When CuNi2TeO6 [P1] is calculated with r2SCAN+U (remark: the magnetic order is undecided), the magnetic moment is 0.1 μB per atom.
When hexagonal Ru2 Tm1 [No. 194] is calculated with r²SCAN, the bulk modulus is 188 GPa.
We ran an independent-particle absorption spectrum (r2SCAN+rVV10, shifted to HSE06's gap) on cubic In2 Mn2 O7 [No. 227] and found that its limiting solar efficiency of a film 30 nm thick is 0.174 %, its calculated height of the onset of absorption above the band gap is 0.99 eV, its birefringence at 589 nm is 0.000 and its refractive index at 589 nm is 2.59.
When monoclinic Ho2 Ni1 Si1 [No. 11] is calculated with r²SCAN, the density is 8.31 g/cm³, the energy above competing phases is 30 meV/atom and the states at Fermi level is 0.32 per eV per atom.
When an orthorhombic Ag4 Ga4 Sr3(103) slab [No. 71] is calculated with r²SCAN, the surface energy is 0.8 J/m².
We ran r2SCAN+rVV10 on the (013) surface of Bi4Se3S3 [Pmc21] and found that its surface energy is 0.4 J/m².
When SrZn2O3 [Immm] is calculated with r2SCANh, the formation energy is -2.1 eV per atom.
When cubic Pd6 Y3 Zn2 [No. 229] is calculated with r2SCAN, for the best-conducting or the mean polarisation (remark: above a zero of ε1 at 0.54 eV that is too damped to count), the energy of the lowest plasmon for the best-conducting or the mean polarisation is 11.09 eV.
When hexagonal Ag1 La3 Se7 Sn1 [No. 173] is calculated with r2SCAN+rVV10, the shear modulus is 28 GPa and the Young's modulus is 71 GPa.
We ran G0W0@r2SCAN on orthorhombic Bi2 Ir1 [No. 58] (start: r²SCAN) and found that its lifetime of electrons at 2 eV by G0W0 is 11.4 fs, its inelastic mean free path of electrons at 2 eV by G0W0 is 7.6 nm, its lifetime of holes at 2 eV by G0W0 is 6.8 fs, its inelastic mean free path of holes at 2 eV by G0W0 is 1.5 nm and its inelastic mean free path of electrons at 5 eV by G0W0 is 1.6 nm.
When monoclinic Sb3 Se6 Y1 [No. 11] is calculated with r2SCAN+rVV10, the density is 5.56 g/cm³, the energy above competing phases is 12 meV/atom and the cohesive energy is 3.65 eV/atom.
When HgGaSbTe [R3m] is calculated with Boltzmann equation in r2SCAN+rVV10, the share of the lattice thermal conductivity that is tunnelling between modes at 300 K by the Boltzmann equation in r2SCAN is 4.00 % and the mean width of the phonons, as a share of their frequency, at 300 K by the Boltzmann equation in r2SCAN is 4.50 %.
We ran r²SCAN on the (31-2) surface of Sc3ZrN3 [C2/m] and found that its work function is 2.5 eV.
When rhombohedral Cr3 Cu3 Te8 [No. 166] is calculated with r²SCAN, the magnetic moment is 0.0 μB per atom.
When orthorhombic Ba3 Nb16 O23 [No. 65] is calculated with r²SCAN, the bulk modulus is 195 GPa.
We ran r2SCAN, for the best-conducting or the mean polarisation on tetragonal B2 Ni1 Ta2 [No. 127] (remark: above a zero of ε1 at 1.15 eV that is too damped to count) and found that its energy of the lowest plasmon for the best-conducting or the mean polarisation is 22.26 eV.